DFT results

When the (100) surface of LiLaSn2 (space group Cmcm) (11.3 Å film) is calculated with r²SCAN+SOC, the DOS within ~0.2 eV of E_F is 0.401 states/eV per atom. We ran HISS on the (100) surface of Cd3SnSe4 (space group I-42m) (9.4 Å film) and found that its calculated band gap is 0.67 eV. We ran r²SCAN+D4 on a neutral Cs-site vacancy (V_{Cs}) in cubic Cs2SrCdCl6 (space group Fm-3m) (30-atom cell) and found that its net spin magnetisation per cell is 1 μ_B and its largest local magnetic moment (spin contribution) is 0.075 μ_B. We ran DFT-HSE06 on a neutral Si-site vacancy (V_{Si}) in tetragonal Y2Ir4Ge3Si (space group P-4m2) (40-atom cell) and found that its DOS within ~0.4 eV of E_F is 0.403 states/eV per atom. When a C-for-N substitution (C_{N}) (next to 3 Nb and 3 Ta) in hexagonal HfTaNb4N6 (space group P-6m2) (1 in 24) is calculated with DFT-HSE06, the DOS within ~0.4 eV of E_F is 0.204 states/eV per atom. When Mg2CuAl (space group P4mm) is calculated with EAM (force field), the bulk modulus B is 60 GPa. We ran DFT-HSE06 on the (10-10) surface of rhombohedral YNi2CuGa4 (space group R-3m) (3.5 Å film) (remark: doubtful: it includes the strain energy of another functional's geometry) and found that its surface energy per unit area is 1.48 J/m2. When rhombohedral KRuO3 (space group R-3m) is calculated with DFT-PBEsol, the c33 is 64.22 GPa, the c44 is 19.31 GPa, the Poisson's ratio (Voigt–Reuss–Hill average) is 0.338, the longitudinal sound velocity v_l (polycrystalline) is 4.880 km s⁻¹, the isotropic aggregate V_S is 2.414 km s⁻¹ and the Θ_D (elastic) is 334.2 K.